Formula; Symmetry; Case; Functional; Share of the heat-carrying phonons' scattering that is by four-phonon collisions at 300 K by the Boltzmann equation in HSE06 [%]; Free path beyond which half of the heat is carried at 300 K by the Boltzmann equation in HSE06 [nm]
TaVO₄; I4₁md; temperature: 300; HSE06; 5.9; 73.4
ZrVO4; P2/c; temperature: 300; HSE06; 4.2; 22.4
Cu₆ZnFe₂Sn₃S₁₂; I-4; temperature: 300; HSE06; 17.2; 184.4
ScCrO3; Pnma; temperature: 300; HSE06; 16.5; 19.0
stannite Cu₂HgGeTe₄; -; temperature: 300; HSE06; 18.9; 109.2
Sr2FeAlO6; Fm-3m; temperature: 300; HSE06; 8.8; 10.9
rock-salt manganese(II) oxide; -; temperature: 300; HSE06; 20.0; 52.4
CaMo₂O₄; Fd-3m; temperature: 300; HSE06; 5.6; 1.7
Ca₅VO₆; C2/m; temperature: 300; HSE06; 7.5; 41.0
InGeTe; R-3m; -; HSE06+D3; 18.4; 72.1